## β-Si3N4(0001) with 6.0 NH2 and 6.0 NH per nm², band of the antisymmetric Si-N stretch of NH bonded to two Si (one mode per cell) at the reacting site after the step N-H* + SiMe3Cl → N-SiMe2Cl* + CH4, 1.5 nm² cell
HSE06-D3(BJ) results
remark: such values missed their lab check in r2SCAN+rVV10; the product may have lower forms
harm. freq.: 1032 1/cm

## H-passivated Si(100)-2×1 surface made up of H–Si–Si–H dimers, band of the symmetric C-H stretch of CH3 bonded to O (2 modes per cell) at the reacting site after the step Si-H* + Si(nPr)(OMe)3 → Si-Si(nPr)(OMe)2* + MeOH, 1.2 nm² cell
r2SCAN+rVV10 results
remark: the product may have lower forms
intensity-weighted mean harmonic frequency: 2968 1/cm
anharmonic frequency (Morse estimate): 2833 1/cm
harmonic frequency of the deuterated isotopologue (D replacing H): 2129 1/cm